{"compound": "a-HfO₂ (6.7 OH/nm²)", "system": "H2O adsorbed on a full inhibitor layer of butanoic acid (bound by nPrCOOH + OH* → C4H7O2* + H2O; 5.0 per nm²), 1.19 nm² supercell, gas pressure 10 Pa", "method": "transition-state theory on rev-vdW-DF2//r2SCAN+rVV10", "remark": "r2SCAN+rVV10 missed its lab check on layers' densities and losses; one patch of a glass that a learned potential made", "log10 of the fractional coverage of physisorbed or chemisorbed intact molecules in equilibrium with the gas at 250 °C, not counting reactions": -6.0}
{"compound": "a-SiO₂ (4.1 OH/nm²)", "system": "HfCl4 adsorbed on a full inhibitor layer of (dimethylamino)dimethyl(octyl)silane (bound by SiMe2(nOct)(NMe2) + H* → SiC10H23* + C2H7N; 2.8 per nm²), less one molecule per cell,, 1.45 nm² supercell, gas pressure 10 Pa", "method": "transition-state theory on ωB97M-V//r2SCAN+rVV10", "remark": "not checked against measurements; one patch of a glass that a learned potential made; the reference layer relaxed to a lower form; the slab has a lower form; with estimated vibrations", "log10 of the fractional coverage of physisorbed or chemisorbed intact molecules in equilibrium with the gas at 250 °C, not counting reactions": -3.2}